Calculations on NiInCu (No. 107) (pressure: 3 GPa) with vdW-DF-C09 yield a V/N of 13.6 Å³/atom.